| compound | symmetry | theory | ΔEf [eV per atom] |
|---|---|---|---|
| V₁₅Mn | Cmmm | PET-OMat-S (machine-learned potential) | -0.04 |